First-principles data

| formula | symmetry | functional | formation enthalpy [eV per atom] |
|---|---|---|---|
| MnCo2 | Fd-3m, cubic | PBEsol | 0.14 |
| GaSbSe3 | Pnma | LDA | -0.34 |